r2SCAN+rVV10//rev-vdW-DF2 run on bond scission in CH₂CH* to give CH₂* and CH* on a β-Mo₂N(001) slab terminated by Mo and N atoms (remark: the same calculation in rev-vdW-DF2 missed its lab check) finished: barrier height from the adsorbed reactant to the transition state = 0.80 eV